Computed values

According to PBEsol, the band of the O-H stretch of weakly hydrogen-bonded OH bonded to Si (the lower in wavenumber of 2 such; 3 modes per cell) at the reacting site before the step O-SiMe3* + WF6 → O-WF5* + SiMe3F (earlier: SiMe3(NMe2) binds at O-H and loses NMe2 as HNMe2) on α-cristobalite SiO2(101) surface with 4.9 single silanol groups per nm² (1.6 nm² cell) (remark: not checked against measurements; rough, from few k-points) has an in-plane IR intensity per cell (x + y) of 1600 km/mol.